DFT results

With PBEsol, we obtain for SrCaSF2 [I4mm] (1 + 1 superlattice) a conduction-band effective mass of 0.71 mₑ.
With PBEsol, we obtain for Au2 Ba2 Sn1 [#71] (biaxially strained by +1.5% in the (100) plane) a minimum optical phonon frequency ω<sub>min</sub> at the Γ point (imaginary modes negative) of 50.55 cm^-1.
Calculations on Ni1 O4 Pt1 [#12] with rVV10 (remark: without LO-TO splitting) yield an ω<sub>max</sub>(Γ) of 578 cm^-1.
With HSE06, we obtain for Br6 Rb1 V1 [#12] a formation enthalpy of -1.04 eV atom⁻¹.
Calculations on As1 Cd1 Hf1 N1 [#166] with PET-OMat-S (machine-learned potential) yield an atomic volume of 18.4 Å^3/atom.
With r²SCAN, we obtain for Ca4NBiTe [Cmcm] a calculated E<sub>g</sub>^dir of 1.355 eV.
With TASK, we obtain for MgGeN2 [R-3m] a hole eff. mass (directional harmonic avg.) of 0.697 mₑ.
Calculations on Hf2 O8 Pb1 Sn1 [#5] with r²SCAN yield a formation enthalpy of -2.54 eV atom⁻¹.